Calculated properties

PET-OMAD-S+D3(BJ) (machine-learned potential) predicts that Te-site As (AsTe) (6-fold site) in Ba1 Cu1 Te3 Y1 (space group Cmcm, orthorhombic) (1/18 substitution) has an energy of substitution of 1.04 eV. hybrid DFT (HSE06) gives Ge4 Hf4 Nb1 V1 (space group P4/m, tetragonal) a formation energy of -0.72 eV/atom. DFT (r2SCAN) gives Cs1 K1 S1 Se1 (space group P3m1, trigonal) an average electron effective mass of 0.45 mₑ. DFT (r2SCAN) gives the (10-10) surface of Fe1 Sn2 Y6 (space group P-62m, hexagonal) (13.9-Å-thick slab) a DOS within ~0.2 eV of EF of 0.669 states/eV per atom, a spin polarization ratio near the Fermi energy of -2.76 % and a largest on-site spin moment of 2.496 Bohr magnetons. DFT (r2SCAN) predicts that a neutral Zn vacancy defect (VZn) (site 5 of 5) in Cd1 Te6 Zn5 (space group P3m1, trigonal) (supercell of 36 atoms) has a calculated HOMO-LUMO energy gap ΔEHL of 0.000 eV. hybrid DFT (HSE06) gives Sc-site Ge (GeSc) in rock-salt ScN (space group Fm-3m, cubic) (1/27 substitution) a calculated widest gap in the density of states around EF of 0.956 eV and a calculated HOMO-LUMO energy gap ΔEHL of 0.000 eV. As measured, undoped ScN (Fm-3m) has a band gap of 0.9 eV. AM05 gives Cr2 Cu1 Te8 Ti2 (space group Imm2, orthorhombic) a net magnetic moment μ of 0.45 μ_B/atom. DFT (r2SCAN) predicts that In-site Ga (GaIn) (site 1 of 3) in In3 S6 Sc1 (space group R3, rhombohedral) (1/12 substitution) has a unit-cell parameter a of 6.545 angstrom, a lattice constant c of 17.64 angstrom, a mean dopant–neighbour distance over the 6 closest atoms of 2.533 angstrom and a change in average atomic volume of -1.096 %. PET-OMAD-S (machine-learned potential) gives the neutral N interstitial (N_i) in Ba2 P2 Sc1 (space group C2/c, monoclinic) (30-atom cell, chemical potentials of the pure elements) an E_form of -1.71 eV. DFT (PBEsol) predicts that a neutral Ge vacancy defect (VGe) (site 2 of 2) in Au1 Ge3 Sr2 (space group Fmmm, orthorhombic) (24-atom cell, chemical potentials of the pure elements) has an E_form of 1.55 eV. LAK predicts that Zr6AlAs2 (space group P-62m) (remark: doubtful: it includes the strain energy of another functional's geometry) has a formation energy of -0.77 eV/atom. hybrid DFT (HSE06) gives Sb-site Bi (BiSb) in Hg1 Sb2 (space group P-3m1, trigonal) (8.33% Bi doping) a DOS within ~0.4 eV of EF of 0.278 states/eV per atom.